Relaxed structures from a DFT study of an adlayer of CH3O on Rh(100)

They can include metastable forms and reference structures, such as a clean host or a free molecule. Learned potentials proposed many of the starting structures, and made any amorphous part.

A slab (C13H39O13Rh80), relaxed in rev-vdW-DF2 with the first 48 atoms held:
145
Lattice="10.7803 0 0 0 10.7803 0 0 0 25" pbc="T T F"
Rh 0 0 6
Rh 2.695 0 6
Rh 5.39 0 6
Rh 8.085 0 6
Rh 0 2.695 6
Rh 2.695 2.695 6
Rh 5.39 2.695 6
Rh 8.085 2.695 6
Rh 0 5.39 6
Rh 2.695 5.39 6
Rh 5.39 5.39 6
Rh 8.085 5.39 6
Rh 0 8.085 6
Rh 2.695 8.085 6
Rh 5.39 8.085 6
Rh 8.085 8.085 6
Rh 1.347 1.347 7.906
Rh 4.043 1.347 7.906
Rh 6.738 1.347 7.906
Rh 9.433 1.347 7.906
Rh 1.347 4.043 7.906
Rh 4.043 4.043 7.906
Rh 6.738 4.043 7.906
Rh 9.433 4.043 7.906
Rh 1.347 6.738 7.906
Rh 4.043 6.738 7.906
Rh 6.738 6.738 7.906
Rh 9.433 6.738 7.906
Rh 1.347 9.433 7.906
Rh 4.043 9.433 7.906
Rh 6.738 9.433 7.906
Rh 9.433 9.433 7.906
Rh 0 0 9.811
Rh 2.695 0 9.811
Rh 5.39 0 9.811
Rh 8.085 0 9.811
Rh 0 2.695 9.811
Rh 2.695 2.695 9.811
Rh 5.39 2.695 9.811
Rh 8.085 2.695 9.811
Rh 0 5.39 9.811
Rh 2.695 5.39 9.811
Rh 5.39 5.39 9.811
Rh 8.085 5.39 9.811
Rh 0 8.085 9.811
Rh 2.695 8.085 9.811
Rh 5.39 8.085 9.811
Rh 8.085 8.085 9.811
Rh 4.059 1.311 11.727
Rh 9.408 1.318 11.738
Rh 1.343 1.371 11.72
Rh 1.366 4.032 11.696
Rh 4.05 4.039 11.715
Rh 6.727 4.046 11.747
Rh 9.395 4.067 11.739
Rh 1.344 6.734 11.704
Rh 4.026 6.741 11.694
Rh 6.767 6.709 11.728
Rh 9.438 6.728 11.746
Rh 4.043 9.411 11.714
Rh 9.431 9.399 11.749
Rh 1.335 9.474 11.713
Rh 6.758 9.47 11.726
Rh 6.741 1.384 11.762
Rh 0.036 2.709 13.539
Rh 5.439 5.399 13.547
Rh 10.734 5.381 13.542
Rh 2.802 8.065 13.546
Rh 5.334 8.071 13.52
Rh 2.582 2.705 13.554
Rh 0.1 8.068 13.614
Rh 2.698 10.776 13.62
Rh 8.084 0.004 13.683
Rh 10.76 0.041 13.658
Rh 5.309 2.717 13.66
Rh 8.149 2.755 13.703
Rh 2.696 5.386 13.675
Rh 8.104 5.393 13.738
Rh 8.022 8.043 13.651
Rh 5.414 10.738 13.665
O 9.496 8.349 15.023
O 6.682 2.451 15.092
O 9.63 3.226 15.147
O 4.181 5.235 15.135
O 1.217 5.51 15.129
O 6.541 7.629 15.087
O 1.591 8.072 15.149
O 4.043 0.104 15.185
O 9.439 0.384 15.232
O 3.779 2.666 15.163
O 6.744 10.345 15.223
O 1.347 10.625 15.172
H 1.266 1.836 15.693
H 4.147 8.882 15.682
O 7.768 5.403 15.872
H 10.192 6.617 15.909
H 1.146 3.621 15.96
H 4.294 7.102 16.023
C 1.477 0.853 16.144
C 9.585 7.498 16.139
C 3.906 9.857 16.137
H 6.095 4.126 16.17
C 6.524 3.135 16.315
C 1.149 4.678 16.252
C 4.309 6.035 16.277
H 8.586 7.165 16.347
C 6.543 8.001 16.446
C 9.528 10.446 16.448
C 6.652 0.253 16.453
H 5.711 0.802 16.504
H 2.501 0.866 16.513
C 9.641 2.723 16.468
C 1.656 7.915 16.54
H 2.873 9.816 16.475
H 10.451 9.864 16.483
H 7.474 0.956 16.586
H 8.826 2.018 16.629
C 3.673 2.804 16.553
H 8.686 9.765 16.576
H 10.568 2.202 16.696
H 5.667 8.589 16.709
H 7.425 8.593 16.698
H 7.5 3.239 16.767
H 0.226 4.897 16.809
H 5.267 5.796 16.764
H 2.625 2.866 16.86
H 4.175 3.707 16.918
H 2.002 4.875 16.918
H 1.143 7.01 16.882
H 2.698 7.84 16.872
H 0.814 0.647 16.996
H 5.921 2.531 16.998
H 3.495 5.822 16.988
H 9.99 8.038 17.008
H 4.54 10.063 17.012
H 4.106 1.924 17.064
H 6.543 7.098 17.063
H 1.206 8.787 17.05
H 9.541 3.548 17.177
C 8.21 5.375 17.186
H 9.52 0.377 17.294
H 9.309 5.365 17.316
H 6.688 10.309 17.285
H 7.819 4.513 17.763
H 7.871 6.255 17.779

A slab (C13H39O13Rh80), relaxed in rev-vdW-DF2 with the first 48 atoms held:
145
Lattice="10.7803 0 0 0 10.7803 0 0 0 25" pbc="T T F"
Rh 0 0 6
Rh 2.695 0 6
Rh 5.39 0 6
Rh 8.085 0 6
Rh 0 2.695 6
Rh 2.695 2.695 6
Rh 5.39 2.695 6
Rh 8.085 2.695 6
Rh 0 5.39 6
Rh 2.695 5.39 6
Rh 5.39 5.39 6
Rh 8.085 5.39 6
Rh 0 8.085 6
Rh 2.695 8.085 6
Rh 5.39 8.085 6
Rh 8.085 8.085 6
Rh 1.347 1.347 7.906
Rh 4.043 1.347 7.906
Rh 6.738 1.347 7.906
Rh 9.433 1.347 7.906
Rh 1.347 4.043 7.906
Rh 4.043 4.043 7.906
Rh 6.738 4.043 7.906
Rh 9.433 4.043 7.906
Rh 1.347 6.738 7.906
Rh 4.043 6.738 7.906
Rh 6.738 6.738 7.906
Rh 9.433 6.738 7.906
Rh 1.347 9.433 7.906
Rh 4.043 9.433 7.906
Rh 6.738 9.433 7.906
Rh 9.433 9.433 7.906
Rh 0 0 9.811
Rh 2.695 0 9.811
Rh 5.39 0 9.811
Rh 8.085 0 9.811
Rh 0 2.695 9.811
Rh 2.695 2.695 9.811
Rh 5.39 2.695 9.811
Rh 8.085 2.695 9.811
Rh 0 5.39 9.811
Rh 2.695 5.39 9.811
Rh 5.39 5.39 9.811
Rh 8.085 5.39 9.811
Rh 0 8.085 9.811
Rh 2.695 8.085 9.811
Rh 5.39 8.085 9.811
Rh 8.085 8.085 9.811
Rh 4.059 1.311 11.727
Rh 9.408 1.318 11.738
Rh 1.343 1.371 11.721
Rh 1.366 4.032 11.696
Rh 4.05 4.039 11.715
Rh 6.727 4.046 11.747
Rh 9.395 4.067 11.739
Rh 1.344 6.734 11.704
Rh 4.026 6.741 11.694
Rh 6.767 6.709 11.728
Rh 9.438 6.728 11.746
Rh 4.043 9.411 11.714
Rh 9.431 9.399 11.749
Rh 1.335 9.474 11.713
Rh 6.758 9.47 11.726
Rh 6.741 1.384 11.762
Rh 0.036 2.709 13.54
Rh 5.439 5.399 13.547
Rh 10.734 5.381 13.542
Rh 2.801 8.065 13.546
Rh 5.334 8.071 13.52
Rh 2.582 2.705 13.554
Rh 0.1 8.068 13.614
Rh 2.698 10.776 13.62
Rh 8.084 0.004 13.683
Rh 10.76 0.041 13.658
Rh 5.309 2.717 13.66
Rh 8.148 2.755 13.704
Rh 2.695 5.386 13.675
Rh 8.104 5.393 13.738
Rh 8.022 8.043 13.651
Rh 5.414 10.738 13.665
O 9.496 8.348 15.023
O 6.682 2.45 15.092
O 9.63 3.225 15.147
O 4.181 5.235 15.135
O 1.217 5.51 15.129
O 6.541 7.629 15.086
O 1.591 8.072 15.149
O 4.043 0.104 15.185
O 9.439 0.383 15.232
O 3.779 2.666 15.163
O 6.744 10.344 15.222
O 1.347 10.625 15.172
H 1.267 1.835 15.694
H 4.149 8.882 15.681
O 7.766 5.402 15.872
H 10.196 6.617 15.909
H 1.145 3.621 15.959
H 4.294 7.101 16.023
C 1.477 0.852 16.144
C 9.585 7.497 16.138
C 3.906 9.856 16.137
H 6.094 4.124 16.171
C 6.524 3.133 16.315
C 1.149 4.677 16.252
C 4.308 6.035 16.277
H 8.586 7.159 16.342
C 6.544 7.999 16.446
C 9.528 10.445 16.448
C 6.653 0.252 16.453
H 5.712 0.801 16.505
H 2.5 0.865 16.514
C 9.64 2.722 16.468
C 1.656 7.915 16.54
H 2.873 9.815 16.474
H 10.451 9.862 16.482
H 7.474 0.955 16.586
H 8.826 2.017 16.629
C 3.673 2.804 16.553
H 8.686 9.764 16.575
H 10.568 2.201 16.696
H 5.669 8.59 16.709
H 7.427 8.59 16.698
H 7.5 3.237 16.767
H 0.226 4.897 16.809
H 5.265 5.794 16.766
H 2.624 2.865 16.86
H 4.175 3.706 16.919
H 2.001 4.874 16.918
H 1.143 7.009 16.882
H 2.698 7.84 16.873
H 0.813 0.646 16.996
H 5.921 2.529 16.998
H 3.492 5.822 16.987
H 9.986 8.036 17.009
H 4.54 10.063 17.012
H 4.106 1.923 17.063
H 6.541 7.097 17.062
H 1.204 8.786 17.05
H 9.542 3.547 17.178
C 8.208 5.374 17.185
H 9.521 0.375 17.294
H 9.307 5.363 17.316
H 6.689 10.307 17.285
H 7.816 4.512 17.763
H 7.87 6.255 17.778

A slab (C13H39O13Rh80), relaxed in rev-vdW-DF2 with the first 48 atoms held:
145
Lattice="10.7803 0 0 0 10.7803 0 0 0 25" pbc="T T F"
Rh 0 0 6
Rh 2.695 0 6
Rh 5.39 0 6
Rh 8.085 0 6
Rh 0 2.695 6
Rh 2.695 2.695 6
Rh 5.39 2.695 6
Rh 8.085 2.695 6
Rh 0 5.39 6
Rh 2.695 5.39 6
Rh 5.39 5.39 6
Rh 8.085 5.39 6
Rh 0 8.085 6
Rh 2.695 8.085 6
Rh 5.39 8.085 6
Rh 8.085 8.085 6
Rh 1.347 1.347 7.906
Rh 4.043 1.347 7.906
Rh 6.738 1.347 7.906
Rh 9.433 1.347 7.906
Rh 1.347 4.043 7.906
Rh 4.043 4.043 7.906
Rh 6.738 4.043 7.906
Rh 9.433 4.043 7.906
Rh 1.347 6.738 7.906
Rh 4.043 6.738 7.906
Rh 6.738 6.738 7.906
Rh 9.433 6.738 7.906
Rh 1.347 9.433 7.906
Rh 4.043 9.433 7.906
Rh 6.738 9.433 7.906
Rh 9.433 9.433 7.906
Rh 0 0 9.811
Rh 2.695 0 9.811
Rh 5.39 0 9.811
Rh 8.085 0 9.811
Rh 0 2.695 9.811
Rh 2.695 2.695 9.811
Rh 5.39 2.695 9.811
Rh 8.085 2.695 9.811
Rh 0 5.39 9.811
Rh 2.695 5.39 9.811
Rh 5.39 5.39 9.811
Rh 8.085 5.39 9.811
Rh 0 8.085 9.811
Rh 2.695 8.085 9.811
Rh 5.39 8.085 9.811
Rh 8.085 8.085 9.811
Rh 4.036 1.323 11.742
Rh 9.42 1.322 11.749
Rh 1.341 1.378 11.75
Rh 6.764 1.36 11.718
Rh 1.372 4.015 11.725
Rh 4.032 4.027 11.716
Rh 6.756 4.064 11.705
Rh 9.42 4.056 11.732
Rh 1.343 6.731 11.709
Rh 4.023 6.743 11.694
Rh 6.76 6.73 11.711
Rh 4.038 9.415 11.717
Rh 1.329 9.473 11.725
Rh 6.753 9.463 11.731
Rh 9.435 6.729 11.751
Rh 9.424 9.397 11.755
Rh 5.36 2.703 13.483
Rh 5.448 5.395 13.509
Rh 10.733 5.374 13.545
Rh 2.797 8.066 13.544
Rh 5.322 8.073 13.528
Rh 0.035 2.711 13.582
Rh 0.084 8.055 13.632
Rh 2.687 10.774 13.643
Rh 8.052 0.007 13.688
Rh 10.736 0.027 13.661
Rh 2.679 2.691 13.676
Rh 8.139 2.759 13.727
Rh 2.704 5.386 13.681
Rh 8.109 5.387 13.67
Rh 8.007 8.037 13.671
Rh 5.393 10.775 13.664
O 6.562 2.519 15.058
O 4.211 5.223 15.089
O 1.211 5.485 15.123
O 6.518 7.726 15.12
O 1.597 8.025 15.141
O 9.475 8.279 15.055
O 4.031 0.18 15.196
O 9.392 0.35 15.226
O 9.595 3.206 15.201
O 6.702 10.422 15.237
O 1.304 10.551 15.158
O 3.21 2.888 15.644
O 7.719 5.484 15.679
H 4.218 8.949 15.658
H 1.107 1.725 15.808
H 10.139 6.557 15.959
H 4.296 7.062 16.022
H 4.99 3.17 16.12
H 1.028 3.642 16.052
H 6.353 4.306 16.056
C 3.95 9.907 16.136
C 1.399 0.735 16.18
C 6.077 3.257 16.162
C 9.597 7.473 16.202
C 1.129 4.704 16.284
C 4.322 5.99 16.254
C 9.423 10.402 16.439
C 6.625 0.369 16.45
H 2.434 0.801 16.488
H 5.69 0.933 16.506
H 7.456 1.067 16.545
C 9.598 2.652 16.505
H 8.606 7.221 16.547
C 1.696 7.913 16.534
C 6.534 8 16.499
H 8.587 9.71 16.506
H 2.929 9.825 16.5
H 10.349 9.831 16.515
H 10.245 1.792 16.578
H 5.275 5.749 16.748
H 8.584 2.35 16.793
H 2.747 7.849 16.84
H 5.598 8.457 16.832
H 7.34 8.687 16.767
H 2.025 4.854 16.896
H 0.262 5.041 16.875
C 8.222 5.149 16.933
H 3.502 5.748 16.947
H 1.195 7.015 16.911
C 3.167 2.729 17.023
H 9.315 5.186 17.005
H 10.112 8.025 17
H 1.256 8.798 17.03
H 4.598 10.121 16.996
H 0.799 0.433 17.052
H 6.462 2.827 17.104
H 6.666 7.067 17.059
H 9.946 3.398 17.23
H 9.358 0.32 17.292
H 7.903 4.162 17.281
H 6.668 10.44 17.296
H 3.752 1.847 17.367
H 2.148 2.63 17.45
H 3.625 3.607 17.526
H 7.839 5.864 17.699

A slab (C13H39O13Rh80), relaxed in rev-vdW-DF2 with the first 48 atoms held:
145
Lattice="10.7803 0 0 0 10.7803 0 0 0 25" pbc="T T F"
Rh 0 0 6
Rh 2.695 0 6
Rh 5.39 0 6
Rh 8.085 0 6
Rh 0 2.695 6
Rh 2.695 2.695 6
Rh 5.39 2.695 6
Rh 8.085 2.695 6
Rh 0 5.39 6
Rh 2.695 5.39 6
Rh 5.39 5.39 6
Rh 8.085 5.39 6
Rh 0 8.085 6
Rh 2.695 8.085 6
Rh 5.39 8.085 6
Rh 8.085 8.085 6
Rh 1.347 1.347 7.906
Rh 4.043 1.347 7.906
Rh 6.738 1.347 7.906
Rh 9.433 1.347 7.906
Rh 1.347 4.043 7.906
Rh 4.043 4.043 7.906
Rh 6.738 4.043 7.906
Rh 9.433 4.043 7.906
Rh 1.347 6.738 7.906
Rh 4.043 6.738 7.906
Rh 6.738 6.738 7.906
Rh 9.433 6.738 7.906
Rh 1.347 9.433 7.906
Rh 4.043 9.433 7.906
Rh 6.738 9.433 7.906
Rh 9.433 9.433 7.906
Rh 0 0 9.811
Rh 2.695 0 9.811
Rh 5.39 0 9.811
Rh 8.085 0 9.811
Rh 0 2.695 9.811
Rh 2.695 2.695 9.811
Rh 5.39 2.695 9.811
Rh 8.085 2.695 9.811
Rh 0 5.39 9.811
Rh 2.695 5.39 9.811
Rh 5.39 5.39 9.811
Rh 8.085 5.39 9.811
Rh 0 8.085 9.811
Rh 2.695 8.085 9.811
Rh 5.39 8.085 9.811
Rh 8.085 8.085 9.811
Rh 4.036 1.327 11.741
Rh 9.422 1.32 11.746
Rh 1.342 1.383 11.75
Rh 6.766 1.364 11.723
Rh 1.388 4.026 11.747
Rh 4.041 4.028 11.713
Rh 6.749 4.077 11.722
Rh 9.424 4.052 11.737
Rh 1.327 6.738 11.694
Rh 4.019 6.737 11.7
Rh 6.768 6.734 11.705
Rh 4.038 9.424 11.701
Rh 9.42 9.392 11.749
Rh 1.327 9.478 11.717
Rh 6.749 9.465 11.729
Rh 9.434 6.715 11.753
Rh 5.357 2.707 13.494
Rh 5.418 5.369 13.531
Rh 2.776 8.095 13.504
Rh 5.319 8.099 13.506
Rh 2.686 0.002 13.633
Rh 0.045 2.701 13.586
Rh 10.744 5.371 13.561
Rh 0.061 8.042 13.624
Rh 10.724 0.02 13.653
Rh 2.705 2.691 13.7
Rh 8.148 2.747 13.716
Rh 2.738 5.362 13.696
Rh 8.11 5.378 13.681
Rh 8.014 8.028 13.668
Rh 5.392 10.778 13.66
Rh 8.052 10.779 13.689
O 6.591 2.443 15.039
O 4.196 6.086 15.046
O 1.239 5.42 15.132
O 6.517 7.698 15.075
O 1.57 7.986 15.089
O 9.467 8.286 15.059
O 1.295 10.521 15.134
O 4.03 0.161 15.196
O 9.384 0.336 15.232
O 9.605 3.207 15.199
O 6.698 10.398 15.235
H 4.134 8.901 15.588
O 3.245 3.019 15.707
O 7.742 5.478 15.699
H 1.126 1.71 15.757
H 6.427 4.244 16.001
H 10.054 6.531 15.954
C 1.395 0.715 16.143
C 6.147 3.201 16.144
C 3.963 9.861 16.107
H 5.061 3.108 16.153
H 1.05 3.632 16.169
C 9.591 7.487 16.21
C 1.149 4.706 16.337
C 4.34 5.687 16.398
C 9.41 10.39 16.449
C 6.623 0.343 16.451
H 2.43 0.76 16.452
H 5.69 0.909 16.511
C 9.604 2.647 16.5
H 3.909 4.697 16.518
C 1.722 7.887 16.476
C 6.456 7.918 16.46
H 8.577 9.691 16.518
H 10.34 9.826 16.535
H 7.459 1.034 16.552
H 10.255 1.789 16.572
H 8.604 7.318 16.623
H 2.973 9.834 16.561
H 5.404 5.662 16.658
H 2.786 7.806 16.721
H 8.59 2.338 16.782
H 5.435 8.17 16.762
H 7.117 8.727 16.781
H 0.274 5.075 16.896
H 1.221 7.001 16.879
H 4.694 10.002 16.911
H 0.789 0.438 17.018
C 3.203 2.621 17.046
H 2.039 4.897 16.951
C 8.24 5.159 16.958
H 9.334 5.174 17.031
H 6.731 7.002 16.988
H 10.188 8.011 16.967
H 1.323 8.784 16.986
H 6.565 2.797 17.083
H 3.837 6.409 17.06
H 3.75 1.677 17.243
H 9.945 3.392 17.23
H 9.34 0.314 17.297
H 7.903 4.183 17.325
H 6.663 10.413 17.297
H 2.181 2.518 17.462
H 3.699 3.383 17.687
H 7.875 5.892 17.715

A slab (C14H42O14Rh80), relaxed in rev-vdW-DF2 with the first 48 atoms held:
150
Lattice="10.7803 0 0 0 10.7803 0 0 0 25" pbc="T T F"
Rh 0 0 6
Rh 2.695 0 6
Rh 5.39 0 6
Rh 8.085 0 6
Rh 0 2.695 6
Rh 2.695 2.695 6
Rh 5.39 2.695 6
Rh 8.085 2.695 6
Rh 0 5.39 6
Rh 2.695 5.39 6
Rh 5.39 5.39 6
Rh 8.085 5.39 6
Rh 0 8.085 6
Rh 2.695 8.085 6
Rh 5.39 8.085 6
Rh 8.085 8.085 6
Rh 1.347 1.347 7.906
Rh 4.043 1.347 7.906
Rh 6.738 1.347 7.906
Rh 9.433 1.347 7.906
Rh 1.347 4.043 7.906
Rh 4.043 4.043 7.906
Rh 6.738 4.043 7.906
Rh 9.433 4.043 7.906
Rh 1.347 6.738 7.906
Rh 4.043 6.738 7.906
Rh 6.738 6.738 7.906
Rh 9.433 6.738 7.906
Rh 1.347 9.433 7.906
Rh 4.043 9.433 7.906
Rh 6.738 9.433 7.906
Rh 9.433 9.433 7.906
Rh 0 0 9.811
Rh 2.695 0 9.811
Rh 5.39 0 9.811
Rh 8.085 0 9.811
Rh 0 2.695 9.811
Rh 2.695 2.695 9.811
Rh 5.39 2.695 9.811
Rh 8.085 2.695 9.811
Rh 0 5.39 9.811
Rh 2.695 5.39 9.811
Rh 5.39 5.39 9.811
Rh 8.085 5.39 9.811
Rh 0 8.085 9.811
Rh 2.695 8.085 9.811
Rh 5.39 8.085 9.811
Rh 8.085 8.085 9.811
Rh 1.368 1.304 11.732
Rh 6.764 1.358 11.745
Rh 9.428 1.359 11.688
Rh 4.052 3.999 11.715
Rh 6.755 4.042 11.697
Rh 1.357 4.053 11.72
Rh 1.347 6.75 11.687
Rh 6.715 6.696 11.701
Rh 9.415 6.72 11.744
Rh 4.032 9.421 11.684
Rh 6.712 9.417 11.723
Rh 9.447 9.439 11.731
Rh 4.063 1.319 11.765
Rh 9.437 4.036 11.76
Rh 4.022 6.717 11.768
Rh 1.359 9.424 11.774
Rh 0.029 2.728 13.496
Rh 5.375 5.394 13.539
Rh 10.745 8.151 13.54
Rh 8.126 0.028 13.568
Rh 2.722 2.671 13.583
Rh 2.693 5.354 13.597
Rh 8.099 5.378 13.615
Rh 5.328 8.018 13.612
Rh 8.055 8.15 13.551
Rh 5.416 10.738 13.601
Rh 2.685 0.025 13.698
Rh 8.181 2.636 13.688
Rh 5.398 2.695 13.691
Rh 10.755 5.414 13.731
Rh 2.62 7.996 13.656
Rh 10.758 10.775 13.743
O 6.569 9.302 14.838
O 0.641 1.501 15.01
O 6.798 1.705 15.032
O 4.167 0.517 15.128
O 1.363 4.771 15.112
O 8.108 6.78 15.086
O 3.953 7.103 15.149
O 2.394 9.372 15.104
O 8.187 4.039 15.199
O 5.539 4.237 15.183
O 10.738 7.012 15.208
O 9.376 10.215 15.304
O 3.092 2.93 15.484
H 6.167 7.063 15.718
H 0.442 9.308 15.75
H 9.714 2.036 16.012
C 7.097 6.587 16.043
H 9.953 4.567 16.126
H 6.905 5.521 16.114
C 1.456 9.39 16.142
H 4.502 9.508 16.086
C 0.016 2.071 16.153
H 0.364 3.106 16.195
H 3.858 4.894 16.18
C 6.875 9.375 16.23
C 4.291 10.543 16.323
C 6.682 2.064 16.404
C 8.935 4.258 16.369
C 4.848 4.501 16.383
C 1.498 5.295 16.422
H 1.691 6.369 16.411
H 9.452 8.124 16.379
H 7.806 8.841 16.386
H 2.266 1.311 16.495
C 10.152 7.295 16.466
H 7.006 10.42 16.505
H 6.888 3.121 16.566
C 3.936 7.368 16.554
H 5.657 1.862 16.731
C 2.81 2.241 16.657
C 9.46 10.51 16.697
H 3.389 8.273 16.806
H 1.653 8.543 16.816
H 1.558 10.301 16.773
H 5.11 0.18 16.919
H 2.313 4.758 16.918
H 9.624 6.432 16.871
H 4.956 7.473 16.948
H 6.104 8.93 16.866
H 3.39 10.606 16.944
H 8.869 0.606 16.984
H 7.377 1.466 17.012
H 8.958 3.354 16.993
H 4.761 3.597 16.991
H 8.449 5.027 16.985
H 0.591 5.111 17.018
H 5.415 5.232 16.983
H 7.417 6.98 17.024
H 10.486 10.684 17.032
H 0.325 1.566 17.085
H 3.483 6.534 17.099
H 3.731 1.997 17.215
H 0.154 7.563 17.194
H 2.196 2.857 17.34
H 9.094 9.664 17.299
O 1.342 0.428 18.473
H 1.069 9.225 19.054
C 0.933 10.288 19.398
H 10.63 10.377 19.667
H 1.497 10.363 20.358

A slab (C14H42O14Rh80), relaxed in rev-vdW-DF2 with the first 48 atoms held:
150
Lattice="10.7803 0 0 0 10.7803 0 0 0 25" pbc="T T F"
Rh 0 0 6
Rh 2.695 0 6
Rh 5.39 0 6
Rh 8.085 0 6
Rh 0 2.695 6
Rh 2.695 2.695 6
Rh 5.39 2.695 6
Rh 8.085 2.695 6
Rh 0 5.39 6
Rh 2.695 5.39 6
Rh 5.39 5.39 6
Rh 8.085 5.39 6
Rh 0 8.085 6
Rh 2.695 8.085 6
Rh 5.39 8.085 6
Rh 8.085 8.085 6
Rh 1.347 1.347 7.906
Rh 4.043 1.347 7.906
Rh 6.738 1.347 7.906
Rh 9.433 1.347 7.906
Rh 1.347 4.043 7.906
Rh 4.043 4.043 7.906
Rh 6.738 4.043 7.906
Rh 9.433 4.043 7.906
Rh 1.347 6.738 7.906
Rh 4.043 6.738 7.906
Rh 6.738 6.738 7.906
Rh 9.433 6.738 7.906
Rh 1.347 9.433 7.906
Rh 4.043 9.433 7.906
Rh 6.738 9.433 7.906
Rh 9.433 9.433 7.906
Rh 0 0 9.811
Rh 2.695 0 9.811
Rh 5.39 0 9.811
Rh 8.085 0 9.811
Rh 0 2.695 9.811
Rh 2.695 2.695 9.811
Rh 5.39 2.695 9.811
Rh 8.085 2.695 9.811
Rh 0 5.39 9.811
Rh 2.695 5.39 9.811
Rh 5.39 5.39 9.811
Rh 8.085 5.39 9.811
Rh 0 8.085 9.811
Rh 2.695 8.085 9.811
Rh 5.39 8.085 9.811
Rh 8.085 8.085 9.811
Rh 9.459 1.343 11.709
Rh 6.733 1.359 11.724
Rh 4.004 3.993 11.716
Rh 9.413 4.033 11.722
Rh 1.369 4.091 11.727
Rh 6.698 4.053 11.718
Rh 6.732 6.686 11.707
Rh 1.394 6.767 11.716
Rh 9.443 6.755 11.735
Rh 1.359 9.433 11.714
Rh 4.02 9.445 11.689
Rh 6.749 9.434 11.693
Rh 4.011 1.307 11.777
Rh 1.439 1.352 11.773
Rh 4.057 6.698 11.773
Rh 9.462 9.462 11.769
Rh 5.284 2.611 13.531
Rh 0.021 2.751 13.474
Rh 5.371 8.046 13.504
Rh 8.092 2.659 13.609
Rh 8.095 5.34 13.575
Rh 10.774 5.474 13.618
Rh 0.026 8.129 13.597
Rh 8.065 8.13 13.573
Rh 2.707 8.182 13.573
Rh 0.297 10.704 13.643
Rh 5.232 10.716 13.569
Rh 8.06 10.769 13.586
Rh 5.389 5.336 13.693
Rh 2.678 5.448 13.665
Rh 2.829 1.978 14.055
O 6.569 9.223 14.814
O 0.833 1.512 14.863
O 1.277 4.488 14.875
O 7.208 1.32 15.001
O 6.082 3.757 15.045
O 9.052 4.015 14.989
O 9.552 10.72 14.975
O 8.111 6.706 15.096
Rh 3.148 10.472 15.061
O 4.118 5.715 15.293
O 10.724 7.026 15.369
O 3.423 8.494 15.464
H 9.248 8.809 15.624
H 6.157 7.017 15.668
H 9.936 2.114 15.87
O 3.005 2.796 15.86
H 6.81 5.416 15.988
C 7.052 6.476 15.989
C 9.648 9.758 15.992
C 0.174 1.813 16.103
H 2.376 6.907 16.132
H 1.517 8.46 16.215
C 6.584 9.202 16.24
H 10.715 9.675 16.246
H 5.39 2.298 16.318
C 5.514 3.387 16.289
C 1.357 4.819 16.251
O 4.545 0.239 16.393
C 7.591 1.432 16.366
H 4.525 3.818 16.38
C 8.921 4.275 16.376
H 1.253 5.885 16.372
C 2.463 7.96 16.362
H 8.497 0.873 16.594
H 7.77 2.472 16.617
H 0.732 2.615 16.572
H 2.323 4.48 16.609
H 9.252 5.294 16.562
H 5.683 8.712 16.619
H 7.473 8.685 16.607
H 6.599 10.227 16.582
H 0.195 0.935 16.748
H 7.888 4.193 16.729
C 4.367 6.032 16.652
C 10.319 7.202 16.71
O 1.671 10.43 16.742
H 0.558 4.328 16.816
H 4.535 7.106 16.799
H 9.243 7.382 16.833
H 9.093 10.066 16.898
H 6.767 1.09 17.004
H 9.534 3.582 16.968
H 5.239 5.503 17.044
H 7.331 6.776 17.018
H 6.163 3.713 17.125
H 2.494 1.329 17.22
C 2.94 2.322 17.174
H 0.074 8.032 17.196
H 3.521 5.72 17.283
H 10.567 6.314 17.311
H 2.802 8.088 17.402
H 3.934 2.298 17.657
C 4.489 10.551 17.713
H 2.322 3.015 17.788
H 4.241 9.477 17.79
C 1.492 10.246 18.106
H 5.488 10.679 18.18
H 3.776 0.324 18.342
H 0.438 9.948 18.316
H 2.124 9.457 18.566
H 1.667 0.39 18.705
